DFT results

Crystal; Space group; Theory; Result
Ca3AsN; Pnma; strained cells' stresses (r2SCAN+rVV10); longitudinal modulus, as AMSET was given it 134 GPa
Sr14Sn3As12; R3; r2SCAN meta-GGA; "shear modulus 25 GPa; Young's modulus 62 GPa"